Simulation summary

Task: estimate the PET-OMat-S (machine-learned potential) result for NbTa$_{2}$Ge$_{3}$ [P$\bar{3}$m1].
Answer: bulk modulus 141 GPa

Task: estimate the DFT (PBE) result for MoSi2-type ZnTi$_{2}$ [I4/mmm].
Answer: bulk modulus 112 GPa